First-principles data

HSE06+D3 run on trigonal YScCCl₂ in P3m1 finished: total magnetic moment per atom = 0.00 μ_B/atom
r2SCAN+rVV10 run on cubic ordered Rb₀.₅Na₀.₅Br in Fd3̄m finished: total magnetic moment per atom = 0.00 μ_B/atom
HSE run on orthorhombic TlAsO₃ in Pma2 finished: total magnetic moment per atom = 0.00 μ_B/atom
r²SCAN run on BaTeO3 in P-1 finished: total magnetic moment per atom = 0.00 μ_B/atom
HSE run on rhombohedral LiIn(CO₃)₂ in R3̄ finished: total magnetic moment per atom = 0.00 μ_B/atom
r²SCAN run on Sn2Ge3O8 in R-3m finished: total magnetic moment per atom = 0.00 μ_B/atom
GGA-PBEsol run on hexagonal Zr₃C in P6₃/mmc finished: total magnetic moment per atom = 0.00 μ_B/atom
r²SCAN run on orthorhombic SnBrF in Ama2 finished: total magnetic moment per atom = 0.00 μ_B/atom
r2SCAN+rVV10 run on BeAl2Po4 in I-4 finished: total magnetic moment per atom = 0.00 μ_B/atom
r2SCAN+rVV10 run on monoclinic BaSnI₄ in P2/c finished: total magnetic moment per atom = 0.00 μ_B/atom
r²SCAN run on orthorhombic RbNa₂AuO₂ in Pnnm finished: total magnetic moment per atom = 0.00 μ_B/atom
r2SCAN+rVV10 run on monoclinic SrSnS₂ in Pm finished: total magnetic moment per atom = 0.00 μ_B/atom
r²SCAN run on rhombohedral Li₂Sr₃Hf₈N₁₂ in R3̄m finished: total magnetic moment per atom = 0.00 μ_B/atom
HSE run on monoclinic SrLuInTe₃ in C2/m finished: total magnetic moment per atom = 0.00 μ_B/atom
r2SCAN+rVV10 run on orthorhombic Cs₂GeI₃Cl in Imm2 finished: total magnetic moment per atom = 0.00 μ_B/atom
r2SCAN+rVV10 run on rhombohedral AuScGeTe₃ in R3m finished: total magnetic moment per atom = 0.00 μ_B/atom